First-principles data

crystal & space group & system & functional & result \\
\hline
Cu₂GeSe₃ & #36 & -1.5% isotropic strain within the (010) plane & HSE06 & longest Cu–neighbour distance in the first coordination sphere 2.434 angstrom; out-of-plane strain normal to (010) 1.225 % \\
TiNiCu₄Al₂ & #47 & +1% isotropic strain within the (010) plane & r2SCAN & longest Cu–neighbour distance in the first coordination sphere 2.802 angstrom \\
La3Cu & Pnma & +0.75% biaxial strain in the (001) plane & r2SCAN & longest Cu–neighbour distance in the first coordination sphere 3.071 angstrom; out-of-plane strain normal to (001) -0.662 % \\
RuNiCu & Imm2 & +1.6% uniaxial strain along [010] & r2SCAN & longest Cu–neighbour distance in the first coordination sphere 2.598 angstrom; mean transverse normal strain -0.620 % \\
C₄H₁₂CuN₂O₄ & #14 & - & HSE06+D3 & longest Cu–neighbour distance in the first coordination sphere 2.012 angstrom \\
Ni3Cu3Ga2 & Pmmm & +3% biaxial strain in the (010) plane & r2SCAN & longest Cu–neighbour distance in the first coordination sphere 2.588 angstrom; out-of-plane strain normal to (010) -3.741 % \\
AgAuCu4 & C2/m & -1% uniaxial strain along [010] & r2SCAN & longest Cu–neighbour distance in the first coordination sphere 2.876 angstrom; mean transverse normal strain 0.456 % \\
Cu₃Ag₂Sn & #38 & uniaxial strain ε = +3.6% along [100] & r2SCAN & longest Cu–neighbour distance in the first coordination sphere 2.963 angstrom; mean transverse normal strain -1.517 % \\
Cu4Ag2Al9 & C2/m & +1.5% uniaxial strain along [010] & r2SCAN & longest Cu–neighbour distance in the first coordination sphere 2.935 angstrom; mean transverse normal strain -0.502 % \\
Ca₂Au₂Cu₃ & #12 & uniaxial strain ε = +2.4% along [001] & r2SCAN & longest Cu–neighbour distance in the first coordination sphere 3.180 angstrom; mean transverse normal strain -0.816 % \\
CuBi & #51 & +1% isotropic strain within the (001) plane & r2SCAN+D3(BJ) & longest Cu–neighbour distance in the first coordination sphere 3.208 angstrom; out-of-plane strain normal to (001) -0.729 % \\
CoCuInSb & #10 & uniaxial strain ε = +0.8% along [010] & r2SCAN & longest Cu–neighbour distance in the first coordination sphere 2.712 angstrom; mean transverse normal strain -0.232 % \\
Co₂Ni₂Cu₃ & #44 & uniaxial strain ε = -0.5% along [001] & r2SCAN & longest Cu–neighbour distance in the first coordination sphere 2.531 angstrom; mean transverse normal strain 0.158 % \\
Ba3SrCu4O8 & Cm & +1% biaxial strain in the (010) plane & r2SCAN & longest Cu–neighbour distance in the first coordination sphere 2.020 angstrom; out-of-plane strain normal to (010) -0.667 % \\
RuAgCu2 & P2/m & +1.2% biaxial strain in the (001) plane & r2SCAN & longest Cu–neighbour distance in the first coordination sphere 2.769 angstrom; out-of-plane strain normal to (001) -0.866 % \\
CuAuBi₂Te₆ & #8 & uniaxial strain ε = +0.8% along [001] & HSE06 & longest Cu–neighbour distance in the first coordination sphere 2.626 angstrom; mean transverse normal strain -0.265 % \\
Cu₄CdHgSn₂Te₈ & #38 & at 8 gigapascals & r2SCAN & longest Cu–neighbour distance in the first coordination sphere 2.478 angstrom; ΔV/V0 -11.49 % \\